Computed values

We ran RPBE ΔSCF on r2SCAN+rVV10 geometries on a surface Ti atom (bonded to 5 N, and to Cl of the adsorbate; 0.1 Å below the adsorbate-free surface's top heavy atom; one of 3 alike) beside reacted PCl3 (split into Cl2P (on Ti) and Cl (on Ti)) on bare TiN(100) (coverage 0.86 per nm²) (remark: its lab check passed, but had no case like this; other products may be lower) and found that its ΔBE(Ti 2p3/2) vs. the substrate peak is 0.18 eV.